DFT-PBEsol gives the Ruddlesden–Popper (RP) compound Sr3Ti2O7 (epitaxial (001) film at -1% misfit strain, I4/mmm symmetry, axes referred to the undistorted Ruddlesden-Popper cell, a ≤ b) (remark: the same calculation in r2SCAN+rVV10 missed its lab check; r2SCAN+rVV10 missed a lab check of how strain shifts anatase's soft mode) an ω_soft (E ∥ a) of 100 cm^-1, a soft TO mode frequency for E ∥ b of 100 cm^-1, a ratio of the soft-mode dielectric strength to the ionic permittivity along a of 0.11 and a relative contribution of the soft mode to the lattice dielectric constant along b of 0.11.
r²SCAN+rVV10 predicts that the band of the bend of OH bonded to Si (the higher in wavenumber of 2 such; one mode per cell) at the reacting site before the step Hf-O-H* + AlMe3 → Hf-O-AlMe2* + CH4 (earlier: HfCl4 binds at O-H and loses Cl as HCl, then H2O replaces the grafted group's Cl with OH, releasing HCl (three times)) on Q³ α-cristobalite SiO2(101) surface (4.9 SiOH nm⁻²) (in-plane cell area of 1.6 nm²) (remark: not checked against measurements) has an IR intensity per cell with the field normal to the surface of 42 km/mol.
DFT-HSE06 predicts that an yttrium-for-titanium substitution next to a fluorine-for-oxygen substitution (Y_Ti–F_O) in anatase TiO2 in I41/amd (charge +1, spin 1/2, about C2v symmetry, nucleus: O with 2 Ti at 2.13 to 2.14 Å and 1 Y at 2.33 Å, with the most spin) (remark: a lower, rearranged state exists) has a p contribution to the site's PAW-sphere spin magnetisation of 0.709 electrons.
DFT-HSE06 gives low-density a-InGaZnO4 containing one V_O, ρ = 4.75 g cm⁻³ (remark: a learned potential made the glass; not checked against measurements) a standard deviation over samples of the long-range migration barrier from the deepest site, charge +2 of 0.16 eV.
r²SCAN on PBEsol geometries gives random substitution of silicon by titanium in orthorhombic TiSi in Pnma (6% Si-site defects, equivalent to 3.1 in every 100 lattice sites, spins initialized ferromagnetically) (remark: this functional tends to overestimate metals' moments; relaxed without spin) an electronic density of states at the Fermi energy, N(E_F) of 0.43 states/(eV atom).
DFT-r2SCAN gives B migration by the interstitial mechanism in NbAl3 in I4/mmm (at the highest saddle for diffusion within the (001) plane, B next to 4 Al and 2 Nb) (remark: rough, from a coarse k-mesh) an Ω_rel of 12.2 Å^3.
HSE06 ΔSCF on r²SCAN+rVV10 geometries gives a Sb atom (in Cl2Sb; bonded to 2 Cl, and to Si of the surface) of the adsorbed product of the step Si-H* + SbCl3 → Si-SbCl2* + HCl on H/Si(100)-(2×1) (1 ML, one H per dimer atom) (surface concentration Γ = 0.85 nm⁻²) (remark: its lab check passed, but had no case like this; its calibration, in a metal, may not carry over; the product may have lower forms; less sure, as electrons probably drifted into a level that the hole pulls down) a Sb 3d5/2 binding energy (referenced to the vacuum level of the adsorbate-free surface, calibrated to one measured line) of 534.70 eV.
DFT-r2SCAN predicts that a Ga atom (bonded to 5 O; 3.73 Å from the defect) at an O vacancy holding one H (charge +1; as H on metal; the missing O was bonded to 3 Ga; nearest metals Ga at 1.7 Å, Ga at 1.9 Å, Ga at 2.3 Å, Ga at 3.0 Å and Ga at 3.7 Å) in am-Ga2O3 (remark: not checked against measurements; a learned potential made the glass; without the cell's charged background, about 0.2 eV higher per unit of positive charge; with the core hole its sign may differ) has a Ga 1s XPS binding energy shift (initial-state approximation) referenced to the mean of all Ga sites in the defect-free film of -0.02 eV and an initial-state Ga 1s core-level binding energy shift relative to the same atom in the defect-free structure of 0.08 eV.
DFT-r2SCAN predicts that As on In's site at the In core of the 30° Shockley partial in InP in F-43m (Burgers vector 1/6⟨112⟩, line along ⟨110⟩, glide plane (111), core structure: glide set, with its core atoms paired along the line, one defect per 16.7 Å of line) (remark: not checked against measurements) has a (+2/+1) transition level above the bulk valence band maximum for the defect in bulk material of 0.32 eV and a (+1/0) transition level above the bulk valence band maximum for the defect in bulk material of 0.64 eV.
r²SCAN+rVV10 predicts that Sb substituting for Se in freestanding pentagonal-structured monolayer PdSe2 (remark: a lower bound, as the guest's own compounds aren't counted; not checked against measurements) has a defect formation energy in the neutral charge state, Se-rich limit, elemental solid Sb reference of 0.85 eV and a defect formation energy in the neutral charge state, Pd-rich limit, elemental solid Sb reference of 0.59 eV.
HSE06 (relaxed in HSE06) predicts that interstitial O in amorphous In-Zn oxide (In:Zn = 1:3) (at a site where it rests at charge 0 as a peroxide ion, with O bonded to Zn at 1.98 Å, Zn at 2.00 Å, and O bonded to Zn at 1.99 Å, In at 2.14 Å) (remark: a learned potential made the glass; not checked against measurements, and a related check on crystals missed; one site in one model; includes a lasting rearrangement of the glass) has an effective correlation energy U of -1.02 eV.
r²SCAN ΔSCF on r²SCAN+rVV10 geometries predicts that an O atom (bonded to C, and to Si and Ti of the surface; one of 2 alike) of intact adsorbed Mo(CO)6 on bare C54-TiSi2(001) (coverage 0.64 per nm²) (remark: its lab check passed, but had no case like this; the thin slab distorts; the surface is metastable, as it has a lower form; at best metastable, as a reacted form is lower) has an O 1s core-level binding energy (CLBE, Fermi-level reference, aligned to one measured peak) of 531.69 eV.
transition-state theory on r²SCAN+rVV10 predicts that the reaction Si-H + H2S → Si-SH + H2 of one molecule with one Si-H bond in hydrogenated a-Si containing 10 atomic percent hydrogen (represented by H12Si108) (single 1.49 Å Si–H bond, a low-TS choice, attacked Si linked to 1 H and 3 Si, leaving H linked to 1 Si) (remark: not checked against measurements; a learned potential made the glass; other bonds change too; some cells of the glass have a lower form; may be several orders of magnitude too high; no tunnelling or back reaction) has a log10 of the number of reactions per bond per second at 25 °C when equilibrated with the gas at 1 bar of -15.7.
dielectric-dependent range-separated hybrid r²SCAN predicts that Nb adatom on free-standing monolayer 2H-WS2 (remark: the same atoms are lower as another defect; a charge is only barely stable; such values missed their lab check) has a (0/−) charge transition level above the VBM of 2.90 eV, a (0/−) charge transition level below the CBM of 0.03 eV and an ε(0/-1) vs. vacuum of -3.53 eV.
DFT-r2SCAN gives a silicon-for-hafnium substitution next to a niobium-for-hafnium substitution (Si_Hf–Nb_Hf) in m-HfO2 (spin-polarized, total moment 1 μB at charge state +2 and 0 μB at charge state +1) (remark: the same atoms are lower as another defect; one charge would lose its carrier to a band; such energies were too low in their lab check) a vertical emission energy for recombination of a conduction band electron with the defect in charge state +2 of 3.49 eV.
LDA on r²SCAN+rVV10 geometries predicts that a zero-bias MIM junction of FE Hf0.5Zr0.5O2(001) (Pca2_1) with Mo(110) on both sides (8 cation planes thick, ordered alloy, bcc Mo strained to fit the film, single domain, polarization counted from cubic fluorite, with In in place of all the outermost cations and 1/2 O removed for each outermost cation at its top interface, at the top electrode) (remark: the same calculation in r2SCAN+rVV10 missed its lab check; an interface reacted; includes any change in the interface's bonding) has a Φ_n(P away from electrode) − Φ_n(P toward electrode) of 0.92 eV.